Computed values

crystal; system; method; remark; result
isolated neutral Xe–Re atom pair; pair energy minus the sum of the isolated-atom energies, lowest state found; scalar-relativistic LDA; not checked against measurements; "interaction energy (0.4 Å apart) 8599.2 eV; interaction energy (0.45 Å apart) 5959.6 eV; interaction energy (0.5 Å apart) 4276.5 eV; interaction energy (0.6 Å apart) 2362.6 eV; interaction energy (0.7 Å apart) 1360.5 eV; interaction energy (0.8 Å apart) 808.2 eV"
MoO2NBr bound to the (001) face of β-Mo2N terminated by both molybdenum and nitrogen; -; rev-vdW-DF2; -; "shortest bond from adsorbate Mo to surface Mo 2.69 Å; shortest bond from adsorbate Br to surface Mo 2.60 Å; shortest bond from adsorbate N to surface Mo 1.93 Å; shortest bond from adsorbate O to surface Mo 1.89 Å; Mo-Br bond length within the adsorbate 2.86 Å; Mo-N bond length within the adsorbate 1.80 Å"
gas-phase dissociative ionization e⁻ + AlMe(NH3) → AlMe⁺ + NH3 + 2 e⁻; -; B2GP-PLYP-D3(BJ)//ωB97X-D3(BJ); not checked against measurements; thermochemical threshold energy at 0 K 8.07 eV
isolated neutral Mg–I atom pair; lowest-energy electronic solution found; scalar-relativistic r2SCAN; -; "highest occupied orbital energy (1.1 Å apart) -2.96 eV; highest occupied orbital energy (1.2 Å apart) -3.09 eV; highest occupied orbital energy (1.3 Å apart) -3.26 eV; highest occupied orbital energy (1.4 Å apart) -3.45 eV; highest occupied orbital energy (1.5 Å apart) -3.64 eV; highest occupied orbital energy (1.6 Å apart) -3.81 eV"